## IrRuYbGe₂ (I4̄m2)
r2SCAN meta-GGA results
magnitude of ms(Yb) with SOC: 0.18 μ_B
net spin magnetisation including spin-orbit coupling: 0.21 μB per formula unit

## CuTl₂ICl₃ (Immm)
r²SCAN+rVV10 results
magnitude of ms(Cu) with SOC: 0.46 μ_B

## NpAg₂SrCl₈ (P1̄)
r²SCAN+rVV10 results
magnitude of ms(Np) with SOC: 2.72 μ_B
net spin magnetisation including spin-orbit coupling: 2.87 μB per formula unit

## MnAu5Al (P4/mmm)
r2SCAN meta-GGA results
magnitude of ms(Mn) with SOC: 4.41 μ_B

## Cm₂(CN₂)NCl (Cmmm)
r2SCAN meta-GGA results
magnitude of the Cm spin magnetic moment with spin-orbit coupling: 6.09 μ_B

## MoCaSbO₆ (C2/c)
r²SCAN+U results
magnitude of ms(Mo) with SOC: 0.53 μ_B

## Pt₃IrNi₄ (C2/m)
r2SCAN meta-GGA results
magnitude of ms(Ni) with SOC: 0.91 μ_B
magnitude of ms(Ir) with SOC: 0.78 μ_B
magnitude of ms(Pt) with SOC: 0.36 μ_B
net spin magnetisation including spin-orbit coupling: 5.24 μB per formula unit

## WAl₂MnO₈ (Cmmm)
r²SCAN+U results
magnitude of ms(Mn) with SOC: 2.57 μ_B

## UBa₃Rb₂S₆ (C2/m)
r²SCAN+rVV10 results
magnitude of ms(U) with SOC: 1.82 μ_B

## PuCrO₆ (C2)
r²SCAN+rVV10 results
magnitude of ms(Pu) with SOC: 1.52 μ_B
net spin magnetisation including spin-orbit coupling: 1.89 μB per formula unit

## Pa₂CoBiO₈ (I4̄)
r²SCAN+U results
magnitude of ms(Co) with SOC: 2.94 μ_B

## Na₂HgHF₆ (Pnnm)
r2SCAN meta-GGA results
magnitude of ms(Hg) with SOC: 0.33 μ_B
net spin magnetisation including spin-orbit coupling: 0.97 μB per formula unit

## Ru₃HfSc₂Si₃ (Amm2)
r2SCAN meta-GGA results
magnitude of ms(Ru) with SOC: 0.15 μ_B
net spin magnetisation including spin-orbit coupling: 0.10 μB per formula unit

## NpAgTl₂Cl₈ (P2/m)
r²SCAN+rVV10 results
magnitude of ms(Ag) with SOC: 0.28 μ_B
magnitude of ms(Np) with SOC: 2.70 μ_B

## Cr₂PdTe₄ (Fd3̄m)
r²SCAN+rVV10 results
magnitude of ms(Pd) with SOC: 0.16 μ_B
magnitude of ms(Cr) with SOC: 3.09 μ_B
net spin magnetisation including spin-orbit coupling: 5.62 μB per formula unit

## IrNi₄Sc (F4̄3m)
r2SCAN meta-GGA results
magnitude of ms(Ni) with SOC: 0.58 μ_B
magnitude of ms(Ir) with SOC: 0.42 μ_B
net spin magnetisation including spin-orbit coupling: 2.24 μB per formula unit

## Ti2Ni2IrPtAl2 (P-4m2)
r2SCAN meta-GGA results
magnitude of ms(Ni) with SOC: 0.53 μ_B

## TlTiSn2Cl8 (P-1)
r²SCAN+U+rVV10 results
magnitude of ms(Ti) with SOC: 0.82 μ_B
net spin magnetisation including spin-orbit coupling: 1.00 μB per formula unit

## VPt3 (Pmmn)
r2SCAN meta-GGA results
magnitude of ms(V) with SOC: 0.96 μ_B

## MnPb₅Sb₂O₁₁ (Cmcm)
r²SCAN+U results
magnitude of ms(Mn) with SOC: 4.31 μ_B

## Cs2Sr2NpS6 (C2/m)
r²SCAN+rVV10 results
magnitude of ms(Np) with SOC: 1.49 μ_B

## UPd₂Cs₂Te₄ (C2/m)
r²SCAN+rVV10 results
magnitude of ms(U) with SOC: 1.86 μ_B

## MnAmI6 (C2/m)
r²SCAN+U+rVV10 results
magnitude of ms(Mn) with SOC: 4.55 μ_B
magnitude of ms(Am) with SOC: 5.69 μ_B

## Hf6VIr5 (Cmmm)
r2SCAN meta-GGA results
magnitude of ms(V) with SOC: 0.38 μ_B